Simulation summary

- Hf₄Sn₂SiGeO₁₆ (No. 115): PBEsol (remark: doubtful: the cell and its end members may not have kept one structure) formation energy referenced to the I-4m2 phases of Hf₂SnSiO₈ and Hf₂SnGeO₈ 1.035 meV atom⁻¹